Computed values

vdW-DF3-opt2 gives Zn3Hg2STe4 in R3m an energy of formation of -0.3 eV/atom.

GAM predicts that TiNbNi2Cu in Ama2 has a volume of 14 Å³/atom.

OFR2 predicts that LaYAsSb in R3m has a volume of 29 Å³/atom.

PET-OMAD-S (machine-learned potential) predicts that Pb2Mg2SSe3 in P3m1 has an energy of formation of -0.7 eV/atom.

r²SCAN predicts that NbV2Ge6 in C222 (-1.5% equibiaxial strain in (010)) has a lattice constant a of 4.799 Å, a lattice constant b of 8.444 Å, a lattice constant c of 6.532 Å, a density of 7.912 g/cm³, a mean distance to the nearest neighbour of 2.567 Å and a shortest distance from V to its first shell of neighbours of 2.552 Å.

GW (G₀W₀@PBEsol) predicts that PtCu in Pm-3m has a density of states within about 0.2 eV of the Fermi level of 1.266 states/eV per atom and a mean Fermi velocity of 2.985 10⁵ m/s.

HSE06 gives Na2CdSiSe3Te in Cm (under 0.5 GPa pressure) a calculated smallest direct gap of 2.311 eV.

rev-vdW-DF2 gives GeIBr2 in C2/m (under 2 GPa pressure) a volume of 32 Å³/atom.